Computed values

Compound	Case	Theory	Remark	¹⁷O quadrupolar coupling constant C_Q [MHz]	Asymmetry parameter of the nuclear quadrupole interaction
amorphous InGaZnO4	O atom (bonded to 1 In, 1 Ga and 2 Zn; to 1 In, 1 Ga and 1 Zn without the defect; 3.62 Å from the defect) at interstitial H (charge +1; as a hydroxyl; nearest metals Ga at 2.4 Å, Zn at 2.6 Å, Ga at 2.6 Å, Ga at 3.1 Å and Zn at 3.1 Å)	r²SCAN	such values missed their lab check; a learned potential made the glass	-3.14	0.53